Computed values

Formula & Symmetry & Case & Functional & Remark & Result \\
\hline
Ba2GeP2 & P21/c, #14 & Sn substitutional on Ge, 1 out of 8 & PBEsol & - & substitution energy 0.33 eV \\
OSn2Ti6 & Fm-3m, #225 & - & r2SCAN+D3(BJ) & - & heat of formation -0.91 eV/atom \\
AgHf2Pd3 & P4mm, #99 & - & HSE12s & - & D(E) averaged from about 0.4 eV below to about 0.4 eV above E_F 0.318 states/eV per atom \\
GeSi6 & R-3m, #166 & neutral interstitial Cu, supercell size: 42 atoms & HSE06 & - & computed largest eigenvalue gap in the neighborhood of the Fermi level 0.587 eV; computed highest occupied to lowest unoccupied eigenvalue gap 0.000 eV \\
Co2GaY2 & P4/mbm, #127 & neutral Ga-on-Co antisite defect, supercell size: 30 atoms & BEEF-vdW & - & D(E) averaged from about 0.4 eV below to about 0.4 eV above E_F 0.977 states/eV per atom; near-E_F spin polarization -22.55 %; cell spin magnetic moment 4.753 Bohr magnetons; largest atomic spin magnetic moment 0.802 Bohr magnetons \\
NSn3Zr5 & P63/mcm, #193 & - & r2SCAN+SOC & - & D(E) averaged from about 0.4 eV below to about 0.4 eV above E_F 0.501 states/eV per atom \\
AsHgSbSr2(100) surface & Cmc21, #36 & 9.2 Å thick & HSE06 & - & nearest-neighbor distance averaged over all atoms 2.848 Å; separation of the film's two opposite outermost atomic planes 9.491 Å; shortest interatomic distance 2.561 Å \\
Mo5Si3 (pentamolybdenum trisilicide) & C2/c, #15 & Li substitutional on Si (next to 8 Mo and 2 Si), 1 out of 12 & PBEsol & - & D(E) averaged from about 0.4 eV below to about 0.4 eV above E_F 0.615 states/eV per atom \\
EuKO3Pd & C2/m, #12 & Sr substitutional on Eu, 1 out of 6 & PBEsol & - & cell spin magnetic moment 29 Bohr magnetons; largest atomic spin magnetic moment 6.121 Bohr magnetons \\
Ir3Sn4 & R-3m & (10-11) surface, 3.6 Å film & PBEsol & - & computed E_g 0.00 eV \\
Ga3Zr5 & P63/mcm, #193 & - & HSE06 & - & D(E) averaged from about 0.4 eV below to about 0.4 eV above E_F 0.647 states/eV per atom \\
BaZnAl3 & - & (100) film, about 13 Å thick, with Cd for the outermost Zn & vdW-DF3-opt1 & doubtful & D(E) averaged from about 0.2 eV below to about 0.2 eV above E_F 0.442 states/eV per atom \\
AuPt4(110) surface & I4/m, #87 & 13.3 Å thick & r2SCAN & - & computed E_g 0.00 eV \\
Ni4Pd(100) surface & C2/m, #12 & 10.8 Å thick & PBEsol & - & computed E_g 0.00 eV \\
Ag2O4SiZn & Pc, #7 & Cd substitutional on Zn, 1 out of 4 & r2SCAN+rVV10 & - & substitution energy 1.04 eV \\
Cu4Ge2Mn3 & P-62m, #189 & - & r2SCAN & - & D(E) averaged from about 0.2 eV below to about 0.2 eV above E_F 0.270 states/eV per atom; near-E_F spin polarization -8.01 %; largest atomic spin magnetic moment 3.716 Bohr magnetons \\
CuIrS2 & P21/m, #11 & Ti substitutional on Ir, 1 out of 8 & r2SCAN & - & cell spin magnetic moment 1 Bohr magnetons; largest atomic spin magnetic moment 0.796 Bohr magnetons \\
HgBiAs & R3m & (11-20) surface, 6.0 Å film & PBEsol & - & IP 4.46 eV \\
SrAuAs & P-6m2 & neutral As interstitial, 36-atom cell & HSE06 & - & D(E) averaged from about 0.4 eV below to about 0.4 eV above E_F 0.119 states/eV per atom \\
Ni4Si2Zr3(10-10) surface & P-62m, #189 & 16.3 Å thick & PBEsol & - & E_surf 2.41 J m⁻² \\
TiS2 & C2/m & sheet, 2 layers & r2SCAN-L & - & EA 5.76 eV \\
Ga2STe & - & Si substitutional on Ga (next to 1 Ga, 1 S and 2 Te) in a sheet, 1 out of 16 & LDA & doubtful & work function Φ 3.80 eV \\
Co5Ni3Pd4 & Cm, #8 & neutral Co vacancy defect (next to 6 Co, 5 Ni and 1 Pd), 36-atom supercell, referenced to the pure elements & PBEsol & - & formation enthalpy 1.86 eV \\
Na2PdCl6 (disodium hexachloropalladate) & R-3, #148 & - & r2SCAN+D3(BJ) & - & mean atomic volume 22.9 Å3/atom \\